Computed values

| Formula | Case | Theory | Remark | Energy relative to the monoclinic phase [meV per formula unit] |
|---|---|---|---|---|
| antipolar Pbca-HfO2 with 9.38% of the host cations replaced by lanthanum and 9.38% by phosphorus | σ = 0, single SQS configuration, Hf26La3P3O64 | HSE06 on r2SCAN+rVV10 geometries | not checked against measurements | 110.0 |